Computed values

When Ag₃Cu₃Sn₂ (Pm) is calculated with DFT-LDA, the heat of formation is 0.03 eV per atom.
We ran DFT-LDA on Hf₃Si₃N₈ (R3) (lattice parameters set to Hf₃Ge₃N₈ values) and found that its calculated electronic band gap is 2.02 eV.
In the lab, MnS (Fm-3m) shows an ordered moment of 5 μB (α, for Mn, 4.2 K). We ran DFT (PBE) on alabandite (manganese sulfide) (remark: not the ground state) and found that its D(E) averaged from about 0.2 eV below to about 0.2 eV above EF is 0.539 states/eV per atom, its average Fermi velocity is 5.597 10⁵ m/s, its spin polarization near the Fermi level is -7.31 % and its highest spin magnetic moment among all atomic sites is 3.948 μB.
We ran PBE0 on Sc5InN6 (P4/mmm) and found that its calculated smallest valence-to-conduction band gap at the same k-point is 1.791 eV.
We ran PBE+U on Li4Eu7Hg4Ge10 (Cmmm) and found that its highest spin magnetic moment among all atomic sites is 6.740 μB.
When ordered Sb₀.₅P₁.₅AsGa₂ (R3m) is calculated with PET-OMat-S (machine-learned potential) (remark: without LO-TO splitting), the highest Γ-point phonon frequency is 332 cm⁻¹.
When HfTa₃O₈ (P4/mmm) is calculated with DFT (PBE), the heat of formation is -2.53 eV per atom.
When Mg5HgS6 (P3m1) is calculated with RPBE, the calculated electronic band gap is 1.80 eV.